{"formula": "beta-silicon nitride", "sg": "P63/m", "case": "point defect Fe(i), 1×10^20 uncharged defects per cm³, each with 2 unpaired electrons, mean over directions", "xc": "r²SCAN + T-matrix and Boltzmann transport", "remark": "this method missed its lab check; leaves out scattering by the defect's spin or reorientation; may not be converged in the phonon mesh; this method makes the pure crystal's conductivity far too high; rough, as an atom is too loosely held to be harmonic", "increase in inverse thermal conductivity at room temperature [m K/kW]": 3.2}
{"formula": "monoclinic zirconium oxide", "case": "point defect B(Zr), charge state -1, off-site B (interstitial–vacancy-like), free-carrier scattering neglected, defect concentration 1×10²⁰ cm⁻³, directionally averaged", "xc": "HSE06 (partly with r²SCAN force constants) + T-matrix and Boltzmann transport", "remark": "the same calculation in r2SCAN missed its lab check on dopants that give free carriers; the defect's scattering is probably a little low; the host's anharmonic force constants fit less well than usual", "increase in inverse thermal conductivity at room temperature [m K/kW]": 26}